Relaxed structures from a DFT study of these cases:
- a Ga vacancy with added 3 H near the interface of Al2O3 on GaN(0001)
- a Ga vacancy near the interface of Al2O3 on GaN(0001)

They can include metastable forms and reference structures, such as a clean host or a free molecule. Learned potentials proposed many of the starting structures, and made any amorphous part.

A periodic cell (Al52Ga74H7N75O79, charge +7, net moment 1 μB), relaxed in r2SCAN:
287
Lattice="11.4785 0 0 -0.4415 11.47 0 -0.3313 -0.3754 23.6772" pbc="T T T"
N 7.873 5.486 0.04
N 8.75 2.453 0.096
N 2.54 3.999 0.069
N 10.962 4.782 0.118
N 0.814 10.08 0.064
N 6.556 0.165 0.237
N 0.346 1.688 0.186
N 4.772 6.251 0.166
N 6.982 8.544 0.163
N 3.93 9.356 0.214
N 1.705 7.051 0.25
N 10.053 7.828 0.286
N 9.173 10.903 0.262
Ga 5.175 1.478 0.664
Ga 2.169 2.195 0.671
Ga 10.478 3.013 0.748
Ga 7.357 3.733 0.658
Ga 4.315 4.47 0.741
Ga 2.568 10.623 0.724
Ga 8.31 0.733 0.837
Ga 1.232 5.237 0.781
Ga 9.583 6.005 0.783
Ga 6.565 6.749 0.774
Ga 3.5 7.564 0.808
Ga 0.349 8.336 0.8
Ga 5.69 9.825 0.832
Ga 10.973 11.342 0.768
Ga 8.698 9.097 0.859
N 5.202 1.45 2.664
N 2.122 2.218 2.653
N 10.501 2.981 2.711
N 7.398 3.731 2.667
N 4.314 4.502 2.71
N 1.229 5.259 2.729
N 9.607 6.013 2.74
N 6.535 6.802 2.74
N 2.553 10.631 2.741
N 8.296 0.699 2.78
N 3.447 7.57 2.756
N 0.351 8.308 2.774
N 8.725 9.111 2.8
N 5.657 9.867 2.781
N 10.964 11.383 2.765
Ga 0.799 10.087 3.225
Ga 3.447 0.975 3.295
Ga 0.369 1.735 3.31
Ga 5.65 3.226 3.32
Ga 2.559 3.986 3.338
Ga 7.839 5.497 3.345
Ga 10.028 7.794 3.343
Ga 6.521 0.197 3.368
Ga 8.732 2.492 3.357
Ga 10.943 4.756 3.364
Ga 4.775 6.281 3.354
Ga 1.695 7.021 3.354
Ga 6.967 8.579 3.406
Ga 3.891 9.352 3.353
Ga 9.175 10.891 3.379
N 6.523 0.204 5.34
N 3.431 1.007 5.28
N 0.368 1.758 5.293
N 8.737 2.481 5.331
N 5.635 3.251 5.292
N 2.549 4.007 5.311
N 10.933 4.772 5.337
N 7.815 5.525 5.306
N 4.748 6.334 5.321
N 1.68 7.013 5.313
N 9.989 7.791 5.306
N 3.853 9.388 5.349
N 6.965 8.624 5.37
N 0.765 10.071 5.435
N 9.201 10.904 5.372
Ga 11.381 0.023 5.845
Ga 2.599 10.727 5.814
Ga 5.202 1.489 5.929
Ga 7.394 3.751 5.936
Ga 4.318 4.539 5.91
Ga 9.56 6.004 5.948
Ga 6.521 6.823 5.945
Ga 0.262 8.102 5.886
Ga 8.291 0.705 5.967
Ga 2.115 2.257 5.96
Ga 10.492 2.997 5.952
Ga 1.222 5.242 5.973
Ga 3.415 7.59 5.951
Ga 8.74 9.113 5.979
Ga 5.632 9.897 5.965
H 0.789 9.933 6.452
N 8.348 0.661 7.946
N 5.16 1.465 7.898
N 10.509 2.951 7.934
N 7.397 3.746 7.893
N 4.306 4.571 7.864
N 9.559 6.016 7.909
N 6.525 6.867 7.902
N 3.364 7.647 7.919
N 0.253 8.146 7.863
N 5.541 9.93 7.934
N 2.153 10.767 7.883
N -0.136 11.34 7.898
N 2.1 2.267 7.95
N 1.192 5.279 7.959
N 8.778 9.137 7.952
H 0.447 9.076 8.213
Ga 8.717 2.479 8.546
Ga 5.622 3.291 8.497
Ga 2.578 4.071 8.548
Ga 4.752 6.359 8.488
Ga 6.947 8.663 8.524
N 0.959 10.843 8.479
Ga 6.513 0.229 8.566
Ga 10.877 4.783 8.574
Ga 7.799 5.54 8.551
Ga 1.656 7.045 8.6
Ga 9.982 7.752 8.614
Ga 3.806 9.381 8.606
Ga 3.449 1.131 8.664
Ga 0.385 1.859 8.704
Ga 9.201 10.871 8.666
H 0.723 10.286 10.13
N 5.59 3.304 10.417
N 4.741 6.395 10.409
N 6.465 0.293 10.508
N 8.707 2.499 10.478
N 2.579 4.056 10.502
N 10.845 4.809 10.545
N 7.777 5.574 10.51
N 6.991 8.74 10.456
N 3.779 9.457 10.532
N 3.358 0.988 10.585
N 1.65 7.122 10.592
N 10.043 7.797 10.574
N 9.273 10.94 10.601
N 0.327 1.736 10.653
Ga 1.192 5.268 11.025
Ga 6.486 6.917 11.048
Ga 7.347 3.77 11.053
Ga 4.362 4.623 11.077
Ga 3.459 7.629 11.14
Ga 5.641 9.971 11.089
O 0.725 10.148 11.132
Ga 8.234 0.744 11.179
Ga 5.163 1.59 11.191
Ga 2.111 2.333 11.249
Ga 10.408 3.036 11.163
Ga 8.767 9.152 11.167
Ga 9.475 6.028 11.305
Ga 0.24 8.103 11.429
Ga 2.665 10.744 11.378
Ga 11.223 0.142 11.587
H 8.342 0.582 12.7
O 1.013 5.125 12.836
O 6.578 7.425 12.796
O 7.248 3.375 12.853
O 4.718 4.774 12.917
O 3.875 7.557 12.918
O 5.359 10.033 12.906
O 4.784 1.902 12.955
O 1.765 2.565 13.042
O 9.15 8.963 12.988
O 10.318 2.999 13.075
O 9.011 6.138 13.155
O 0.222 7.909 13.307
O 2.576 10.907 13.252
O -0.043 0.059 13.512
Al 8.113 7.656 13.659
Al 5.547 3.308 13.764
Al 0.385 3.705 13.799
Al 8.619 2.9 13.897
Al 4.021 6.081 13.921
Al 5.325 8.359 13.855
Al 4.256 10.865 14.019
Al 0.829 6.384 14.063
Al 1.147 11.151 14.343
Al 10.468 8.971 14.375
Al 2.722 2.521 14.539
O 8.56 1.277 14.705
O -0.362 5.214 14.811
O 2.448 6.176 14.763
O 6.992 8.549 14.856
Al 10.112 0.427 14.955
O 4.091 3.566 15.019
Al 9.286 5.695 14.971
O 5.107 6.836 15.045
O 4.334 9.428 15.033
O 5.208 0.621 15.16
O 6.64 2.934 15.198
O 8.966 3.963 15.194
O 9.645 7.561 15.184
O 0.585 9.731 15.247
O 1.288 3.303 15.34
O 9.396 10.203 15.259
O 2.188 0.978 15.394
Al 6.924 1.147 15.579
O 7.528 5.874 15.688
Al 7.913 9.585 15.985
Al 6.503 7.252 16.166
O 10.81 1.361 16.285
Al 7.468 4.133 16.334
O 6.995 10.981 16.399
Al 2.442 6.502 16.516
Al -0.142 5.013 16.618
Al 0.983 2.022 16.654
Al 4.094 9.153 16.729
Al 4.654 0.888 16.841
Al 4.343 3.968 16.751
O 0.741 6.482 16.767
O 2.569 8.25 16.772
Al 0.972 9.117 16.928
O 9.735 5.75 17.013
O 7.951 8.226 17.118
Al 9.601 7.54 17.176
O 6.272 1.474 17.296
O 3.796 2.363 17.329
O 5.939 4.467 17.38
O 3.232 5.213 17.414
O 5.315 7.997 17.362
O 10.772 8.871 17.423
O -0.001 3.471 17.482
O 4.02 10.745 17.543
Al 9.856 2.331 17.699
O 8.602 3.617 17.717
Al 7.274 0.272 18.012
O 1.589 1.427 18.246
O 8.834 0.938 18.254
O 1.59 9.844 18.474
Al 9.091 5.117 18.685
O 9.752 7.251 19.034
Al 3.288 2.316 19.072
Al 5.092 7.646 19.09
Al 10.309 9.266 19.138
Al 5.897 4.608 19.213
Al 1.579 -0.055 19.257
O 6.004 10.803 19.254
O -0.575 10.98 19.295
O 10.589 2.133 19.369
Al 0.317 3.415 19.42
O 2.13 3.699 19.369
O 10.744 4.921 19.45
Al 2.927 5.329 19.386
O 4.659 5.982 19.437
O 1.682 6.65 19.405
O 3.781 8.805 19.438
O 8.722 10.081 19.381
Al 4.184 10.634 19.453
Al 9.915 0.466 19.598
O 3.472 0.573 19.64
O 4.813 3.248 19.678
O 7.57 5.119 19.665
Al 1.974 8.44 19.673
Al -0.176 6.65 19.825
O 6.523 8.06 19.947
Al 7.158 9.643 19.881
O 0.161 8.5 20.112
O 1.622 -0.306 21.156
O 9.304 0.63 21.322
O 6.739 2.063 21.33
O 0.523 3.551 21.325
O 3.036 5.143 21.312
O 4.044 10.602 21.371
O 3.4 2.277 21.532
Al 5.249 2.926 21.527
O 5.828 4.754 21.516
O 2.076 8.628 21.5
O 8.979 3.838 21.57
Al 7.625 5.107 21.609
O 10.809 6.297 21.563
Al 3.204 0.439 21.673
O 8.037 6.885 21.725
O 7.263 9.729 21.652
Al 2.233 3.636 21.844
O 4.855 7.623 21.761
O 10.055 9.255 21.759
Al 0.499 9.565 21.759
Al 8.36 2.12 21.867
Al 10.619 4.503 21.902
Al 6.653 8.042 21.884
Al 4.495 5.879 21.961
Al 3.7 8.98 22.027
Al 9.644 7.512 22.118
Al 8.785 10.482 22.097
H -0.007 1.295 22.84
H 6.255 -0.249 22.89
H 1.379 6.704 22.905
N 5.271 2.854 23.64
N 3.114 0.505 23.661

A periodic cell (Al52Ga74H7N75O79, charge +7, net moment 1 μB), relaxed in r2SCAN:
287
Lattice="11.4785 0 0 -0.4415 11.47 0 -0.3313 -0.3754 23.6772" pbc="T T T"
N 0.815 10.106 0.041
N 8.753 2.468 0.103
N 2.544 4.028 0.077
N 10.962 4.808 0.127
N 7.875 5.506 0.051
N 6.554 0.178 0.239
N 0.349 1.727 0.155
N 4.766 6.272 0.184
N 6.982 8.559 0.168
N 3.929 9.362 0.197
N 1.702 7.076 0.258
N 10.052 7.851 0.295
N 9.159 10.913 0.252
Ga 5.179 1.497 0.662
Ga 2.169 2.219 0.671
Ga 7.363 3.752 0.664
Ga 2.581 10.65 0.693
Ga 10.964 11.382 0.724
Ga 8.31 0.747 0.842
Ga 10.481 3.037 0.755
Ga 4.319 4.487 0.755
Ga 1.231 5.265 0.797
Ga 9.586 6.03 0.802
Ga 6.564 6.766 0.786
Ga 3.491 7.585 0.829
Ga 0.35 8.368 0.807
Ga 5.684 9.837 0.833
Ga 8.698 9.112 0.876
N 11.385 -0.027 2.679
N 5.217 1.474 2.662
N 2.127 2.239 2.654
N 10.507 3.009 2.719
N 7.409 3.752 2.674
N 4.32 4.519 2.722
N 2.597 10.674 2.662
N 8.304 0.711 2.785
N 1.232 5.295 2.75
N 9.621 6.047 2.763
N 6.536 6.816 2.753
N 3.438 7.591 2.781
N 0.365 8.373 2.762
N 8.74 9.121 2.818
N 5.662 9.876 2.787
Ga 0.82 10.199 3.171
Ga 3.462 0.99 3.293
Ga 0.369 1.746 3.314
Ga 5.66 3.244 3.326
Ga 2.561 4.008 3.342
Ga 6.53 0.209 3.366
Ga 8.742 2.506 3.36
Ga 10.948 4.777 3.381
Ga 7.85 5.518 3.353
Ga 4.771 6.3 3.367
Ga 1.667 7.073 3.382
Ga 10.076 7.83 3.377
Ga 6.979 8.592 3.415
Ga 3.88 9.384 3.356
Ga 9.203 10.909 3.374
N 0.867 10.286 5.135
H 0.851 9.275 5.172
N 6.544 0.202 5.345
N 3.457 1.014 5.28
N 0.376 1.724 5.304
N 8.752 2.481 5.335
N 5.647 3.255 5.301
N 2.558 4.01 5.318
N 7.816 5.524 5.318
N 4.744 6.335 5.335
N 10.024 7.789 5.349
N 10.939 4.765 5.358
N 1.644 7.05 5.356
N 6.977 8.62 5.382
N 3.842 9.399 5.367
N 9.238 10.889 5.372
Ga -0.038 -0.05 5.88
Ga 5.214 1.486 5.923
Ga 2.124 2.247 5.95
Ga 7.405 3.744 5.941
Ga 4.326 4.535 5.921
Ga 5.635 9.893 5.946
Ga 2.566 10.741 5.851
Ga 8.328 0.692 5.954
Ga 10.516 2.974 5.957
Ga 1.236 5.227 5.99
Ga 9.55 5.985 5.974
Ga 6.521 6.821 5.954
Ga 3.405 7.59 5.963
Ga 8.759 9.108 5.995
Ga 0.189 7.883 6.245
N 8.386 0.64 7.936
N 5.167 1.438 7.901
N 2.113 2.253 7.95
N 10.531 2.932 7.945
N 7.407 3.732 7.904
N 4.317 4.55 7.882
N 9.575 6.016 7.942
N 6.535 6.85 7.918
N 3.376 7.612 7.934
N 5.559 9.909 7.937
N 2.16 10.732 7.864
N -0.129 11.276 7.899
N 1.209 5.267 7.98
N 0.297 8.239 8.037
N 8.791 9.115 7.971
Ga 6.548 0.212 8.51
Ga 8.736 2.462 8.527
Ga 5.629 3.261 8.493
Ga 4.76 6.343 8.49
Ga 6.973 8.645 8.504
Ga 3.792 9.393 8.479
N 0.942 10.674 8.452
Ga 3.433 1.072 8.632
Ga 2.581 4.052 8.558
Ga 10.894 4.77 8.586
Ga 7.817 5.529 8.563
Ga 1.634 7.064 8.642
Ga 9.282 10.849 8.634
Ga 0.403 1.798 8.677
Ga 10.057 7.775 8.668
H 2.383 9.09 10.09
H 0.66 10.208 10.154
N 5.597 3.259 10.425
N 4.768 6.364 10.425
N 3.322 9.358 10.411
N 6.501 0.281 10.452
N 8.714 2.489 10.468
N 2.585 4.041 10.524
N 7.776 5.545 10.531
N 7.048 8.701 10.453
N 3.368 0.99 10.583
N 10.848 4.783 10.568
N 10.063 7.748 10.637
N 9.289 10.928 10.591
N 0.338 1.711 10.65
N 1.646 7.063 10.654
Ga 10.417 3.009 11.143
Ga 7.348 3.741 11.062
Ga 4.375 4.581 11.069
Ga 1.188 5.233 11.08
Ga 6.505 6.891 11.079
Ga 8.287 0.75 11.152
Ga 5.186 1.538 11.155
Ga 3.454 7.527 11.168
Ga 8.85 9.133 11.173
Ga 5.982 10.041 11.176
O 0.672 10.15 11.169
Ga 2.102 2.327 11.251
Ga 9.472 5.993 11.333
Ga 2.59 10.81 11.433
Ga 0.244 8.022 11.528
Ga 11.226 0.13 11.6
H 8.272 0.497 12.673
O 6.588 7.495 12.801
O 5.246 10.048 12.803
O 7.236 3.299 12.853
O 4.763 4.674 12.92
O 1.008 5.141 12.888
O 3.934 7.545 12.908
O 4.96 1.62 12.981
O 9.172 8.994 13.009
O 1.76 2.562 13.062
O 10.29 2.955 13.06
O 8.952 6.14 13.166
O 2.538 10.979 13.283
O 0.235 7.878 13.401
O -0.068 0.085 13.536
Al 8.127 7.691 13.683
Al 5.55 3.173 13.774
Al 0.327 3.715 13.771
Al 8.609 2.872 13.9
Al 4.129 6.05 13.879
Al 5.306 8.407 13.861
Al 4.274 11.055 13.952
Al 0.85 6.355 14.243
Al 10.478 8.966 14.406
Al 1.112 11.196 14.37
Al 2.62 2.567 14.61
O 8.537 1.253 14.705
O 11.012 5.134 14.735
O 2.581 6.097 14.689
O 6.987 8.602 14.863
Al 10.099 0.435 14.98
O 4.08 3.473 15.017
Al 9.252 5.678 14.966
O 5.133 6.873 15.04
O 4.348 9.54 14.974
O 5.209 0.649 15.249
O 6.617 2.921 15.231
O 8.903 3.95 15.194
O 9.596 7.565 15.177
O 0.578 9.768 15.266
O 9.409 10.208 15.302
O 2.103 1.028 15.439
O 1.207 3.369 15.372
Al 6.926 1.156 15.644
O 7.531 5.89 15.75
Al 7.913 9.611 16.014
Al 6.512 7.287 16.176
O 10.767 1.395 16.312
O 0.785 6.493 16.303
Al 7.444 4.138 16.355
Al 2.534 6.521 16.41
Al -0.1 4.965 16.51
O 7.002 11.002 16.451
Al 0.94 2.033 16.704
O 2.589 8.265 16.729
Al 4.107 9.207 16.671
Al 4.326 3.951 16.751
Al 4.659 0.911 16.916
Al 0.992 9.132 16.912
O 9.825 5.748 16.991
O 7.948 8.238 17.128
Al 9.585 7.52 17.156
O 5.306 8.042 17.342
O 6.276 1.495 17.365
O 3.777 2.374 17.377
O 5.912 4.467 17.38
O 3.2 5.215 17.372
O 10.808 8.798 17.427
O 0 3.502 17.514
O 4.013 10.751 17.56
Al 9.831 2.374 17.739
O 8.597 3.668 17.733
Al 7.274 0.286 18.069
O 8.822 0.976 18.293
O 1.562 1.447 18.281
O 1.582 9.85 18.462
Al 9.106 5.182 18.699
O 9.706 7.184 19.015
Al 3.302 2.343 19.14
Al 5.075 7.661 19.07
Al 10.311 9.29 19.113
Al 5.894 4.629 19.215
Al 1.578 -0.045 19.259
O 1.633 6.661 19.306
O 8.715 10.077 19.339
O 5.997 10.79 19.276
O -0.582 10.992 19.267
O 10.589 2.152 19.391
Al 0.32 3.431 19.442
O 2.13 3.729 19.369
Al 2.909 5.357 19.366
O 4.637 5.994 19.39
O 3.759 8.8 19.446
O 10.737 4.92 19.496
Al 4.177 10.626 19.467
Al 9.921 0.487 19.609
O 3.474 0.577 19.637
O 4.829 3.266 19.697
O 7.563 5.138 19.67
Al 1.951 8.444 19.657
Al -0.208 6.654 19.838
O 6.511 8.047 19.933
Al 7.162 9.62 19.867
O 0.13 8.495 20.091
O 1.616 -0.304 21.14
O 9.299 0.633 21.32
O 6.743 2.078 21.333
O 0.526 3.567 21.34
O 3.018 5.189 21.302
O 4.024 10.601 21.37
O 3.379 2.302 21.492
Al 5.263 2.949 21.542
O 5.817 4.784 21.523
O 2.054 8.616 21.48
O 8.975 3.854 21.582
Al 7.621 5.124 21.614
O 10.807 6.324 21.577
O 7.263 9.722 21.633
Al 3.196 0.453 21.668
O 8.036 6.901 21.726
O 10.046 9.27 21.748
O 4.851 7.628 21.754
Al 0.488 9.573 21.761
Al 8.362 2.135 21.877
Al 2.231 3.672 21.857
Al 10.616 4.523 21.907
Al 6.645 8.046 21.89
Al 4.482 5.896 21.986
Al 3.682 8.974 22.014
Al 9.636 7.532 22.135
Al 8.77 10.488 22.098
H 0.004 1.367 22.81
H 6.255 -0.237 22.893
H 1.382 6.725 22.914
N 3.118 0.539 23.636
N 5.27 2.876 23.638

A periodic cell (Al52Ga74H7N75O79, charge +7, net moment 1 μB), relaxed in r2SCAN:
287
Lattice="11.4785 0 0 -0.4415 11.47 0 -0.3313 -0.3754 23.6772" pbc="T T T"
N 0.811 10.107 0.036
N 0.346 1.728 0.146
N 8.751 2.469 0.1
N 2.544 4.031 0.072
N 10.96 4.81 0.114
N 7.873 5.507 0.053
N 6.554 0.179 0.23
N 4.765 6.272 0.186
N 6.98 8.556 0.166
N 3.927 9.362 0.192
N 9.154 10.913 0.248
N 1.701 7.077 0.253
N 10.048 7.851 0.292
Ga 5.178 1.497 0.653
Ga 2.166 2.222 0.659
Ga 10.48 3.041 0.746
Ga 7.361 3.752 0.66
Ga 2.577 10.653 0.682
Ga 10.959 11.384 0.714
Ga 8.308 0.748 0.837
Ga 4.316 4.488 0.753
Ga 1.227 5.266 0.786
Ga 9.586 6.03 0.795
Ga 6.562 6.766 0.787
Ga 3.489 7.586 0.823
Ga 0.346 8.369 0.797
Ga 5.684 9.839 0.821
Ga 8.695 9.113 0.871
N 2.122 2.246 2.642
N 2.591 10.681 2.65
N 11.38 -0.023 2.669
N 5.219 1.474 2.654
N 10.507 3.012 2.711
N 7.41 3.751 2.672
N 4.32 4.52 2.726
N 1.23 5.298 2.742
N 8.303 0.713 2.78
N 9.62 6.047 2.758
N 6.534 6.815 2.759
N 3.436 7.593 2.779
N 0.36 8.374 2.752
N 8.735 9.122 2.814
N 5.664 9.879 2.776
Ga 0.814 10.2 3.156
Ga 3.459 1 3.273
Ga 0.367 1.748 3.305
Ga 5.663 3.242 3.318
Ga 2.555 4.011 3.334
Ga 7.853 5.516 3.347
Ga 3.88 9.395 3.331
Ga 6.53 0.209 3.359
Ga 8.744 2.505 3.355
Ga 10.948 4.777 3.376
Ga 4.768 6.303 3.362
Ga 1.66 7.077 3.369
Ga 10.07 7.831 3.368
Ga 6.975 8.595 3.41
Ga 9.201 10.909 3.368
N 0.859 10.289 5.113
H 0.865 9.279 5.169
N 6.545 0.199 5.34
N 3.456 1.036 5.258
N 0.377 1.727 5.293
N 8.757 2.478 5.333
N 5.654 3.251 5.297
N 2.555 4.017 5.316
N 7.82 5.517 5.317
N 1.64 7.06 5.346
N 10.012 7.788 5.339
N 3.839 9.418 5.335
N 10.946 4.766 5.356
N 4.737 6.339 5.353
N 6.968 8.618 5.386
N 9.235 10.886 5.364
Ga 2.559 10.763 5.805
Ga -0.041 -0.047 5.869
Ga 5.212 1.479 5.912
Ga 2.119 2.254 5.949
Ga 7.412 3.736 5.939
Ga 4.326 4.523 5.894
Ga 6.528 6.816 5.934
Ga 3.399 7.618 5.912
Ga 5.625 9.894 5.943
Ga 8.329 0.689 5.951
Ga 10.521 2.974 5.957
Ga 1.24 5.24 5.991
Ga 9.557 5.984 5.967
Ga 8.754 9.109 5.996
Ga 0.175 7.888 6.235
N 2.148 10.806 7.803
N 8.388 0.63 7.932
N 5.157 1.393 7.894
N 2.101 2.273 7.95
N 10.538 2.93 7.945
N 7.413 3.717 7.909
N 4.325 4.455 7.866
N 9.611 6.015 7.937
N 6.586 6.825 7.909
N 3.211 7.823 7.881
N 5.52 9.896 7.938
N -0.133 11.285 7.873
N 1.227 5.29 7.984
N 0.265 8.26 8.015
N 8.764 9.11 7.97
H 4.039 7.508 8.378
N 0.947 10.737 8.435
Ga 6.559 0.188 8.514
Ga 8.752 2.443 8.536
Ga 5.66 3.159 8.504
Ga 6.951 8.65 8.522
Ga 3.687 9.614 8.486
Ga 2.563 4.053 8.581
Ga 10.915 4.761 8.597
Ga 7.904 5.495 8.581
Ga 5.087 5.97 8.607
Ga 9.29 10.838 8.645
Ga 3.411 1.098 8.655
Ga 0.399 1.789 8.697
Ga 1.555 7.092 8.684
Ga 10.049 7.792 8.684
H 2.302 9.14 10.08
N 6.499 0.275 10.449
N 5.592 3.246 10.43
N 4.774 6.345 10.425
N 3.255 9.389 10.39
N 8.714 2.478 10.472
N 2.57 4.048 10.538
N 7.787 5.538 10.538
N 7.032 8.692 10.46
N 3.344 0.976 10.599
N 10.849 4.767 10.573
N 10.076 7.752 10.646
N 9.282 10.919 10.591
N 0.332 1.681 10.658
N 1.625 7.084 10.664
Ga 7.353 3.728 11.075
Ga 4.35 4.544 11.112
Ga 1.172 5.261 11.101
Ga 6.528 6.89 11.111
Ga 3.434 7.557 11.138
Ga 8.299 0.735 11.162
Ga 5.165 1.508 11.167
Ga 10.424 2.982 11.158
Ga 8.853 9.127 11.178
Ga 5.978 10.044 11.191
Ga 2.083 2.319 11.264
Ga 9.501 6.005 11.35
Ga 0.264 8.184 11.545
O 0.653 10.094 11.494
Ga 2.427 10.793 11.452
Ga 11.291 0.022 11.579
H 8.24 0.49 12.68
O 6.603 7.491 12.819
O 5.27 10.047 12.823
O 7.239 3.311 12.865
O 4.769 4.682 12.93
O 1.017 5.134 12.901
O 3.963 7.542 12.865
O 4.97 1.637 12.984
O 9.17 9 13.015
O 1.757 2.568 13.073
O 10.283 2.973 13.064
O 8.95 6.137 13.17
O 2.556 11.034 13.314
O 0.211 7.855 13.422
O -0.091 0.146 13.583
Al 8.144 7.696 13.703
Al 5.552 3.173 13.787
Al 0.323 3.714 13.777
Al 8.613 2.872 13.908
Al 4.125 6.067 13.874
Al 5.317 8.416 13.864
Al 4.267 11.052 13.955
Al 0.84 6.359 14.243
Al 10.489 8.965 14.411
Al 1.097 11.211 14.363
Al 2.61 2.566 14.623
O 8.536 1.254 14.711
O 11.005 5.133 14.735
O 2.581 6.124 14.682
O 6.989 8.606 14.872
Al 10.11 0.438 14.978
O 4.074 3.474 15.018
Al 9.25 5.674 14.971
O 5.133 6.882 15.034
O 4.342 9.532 14.974
O 5.213 0.646 15.249
O 6.613 2.921 15.241
O 8.899 3.948 15.205
O 9.582 7.566 15.182
O 0.582 9.774 15.267
O 9.412 10.207 15.314
O 1.199 3.38 15.385
O 2.085 1.036 15.462
Al 6.928 1.153 15.646
O 7.528 5.891 15.759
Al 7.918 9.614 16.022
Al 6.512 7.291 16.178
O 10.753 1.4 16.334
O 0.785 6.483 16.307
Al 7.442 4.138 16.361
Al 2.529 6.523 16.408
Al -0.096 4.954 16.505
O 7 11.001 16.458
Al 0.931 2.03 16.712
Al 4.323 3.951 16.75
O 2.585 8.265 16.739
Al 4.102 9.206 16.67
Al 4.656 0.911 16.911
Al 0.991 9.141 16.908
O 9.829 5.744 16.997
O 7.947 8.241 17.139
Al 9.583 7.516 17.156
O 5.301 8.04 17.342
O 6.27 1.496 17.368
O 3.774 2.374 17.376
O 5.907 4.468 17.381
O 3.198 5.217 17.372
O 10.81 8.791 17.428
O -0.002 3.505 17.528
O 4.01 10.751 17.56
Al 9.823 2.37 17.744
O 8.592 3.667 17.741
Al 7.266 0.287 18.072
O 8.81 0.977 18.306
O 1.559 1.46 18.299
O 1.58 9.856 18.463
Al 9.106 5.181 18.701
O 9.704 7.177 19.018
Al 3.295 2.343 19.135
Al 5.071 7.66 19.068
Al 10.312 9.292 19.108
Al 5.89 4.628 19.211
Al 1.575 -0.042 19.261
O 1.628 6.661 19.308
O 8.717 10.073 19.347
O 5.993 10.785 19.277
O -0.584 10.994 19.265
O 10.582 2.15 19.398
Al 0.319 3.423 19.441
O 2.13 3.733 19.378
Al 2.906 5.36 19.363
O 4.634 5.994 19.393
O 10.729 4.912 19.522
O 3.757 8.799 19.451
Al 4.174 10.625 19.464
Al 9.916 0.485 19.611
O 3.473 0.578 19.641
O 4.827 3.265 19.696
O 7.558 5.138 19.671
Al 1.947 8.445 19.652
Al -0.21 6.654 19.839
O 6.508 8.042 19.933
Al 7.16 9.615 19.863
O 0.127 8.498 20.09
O 1.612 -0.302 21.141
O 9.295 0.632 21.323
O 6.737 2.073 21.338
O 0.525 3.556 21.342
O 3.014 5.194 21.304
O 4.022 10.601 21.37
O 3.381 2.304 21.495
Al 5.257 2.949 21.536
O 5.815 4.782 21.527
O 2.05 8.617 21.477
O 8.968 3.853 21.581
Al 7.617 5.123 21.607
O 10.811 6.33 21.58
O 7.258 9.719 21.631
Al 3.196 0.454 21.661
O 8.034 6.898 21.726
O 10.044 9.269 21.749
Al 2.231 3.673 21.848
O 4.849 7.627 21.756
Al 0.483 9.573 21.755
Al 8.358 2.134 21.872
Al 10.613 4.524 21.885
Al 6.642 8.042 21.885
Al 4.48 5.896 21.984
Al 3.679 8.973 22.006
Al 9.633 7.532 22.131
Al 8.765 10.485 22.092
H 0 1.37 22.8
H 6.255 -0.234 22.884
H 1.382 6.728 22.908
N 3.116 0.542 23.631
N 5.269 2.878 23.639
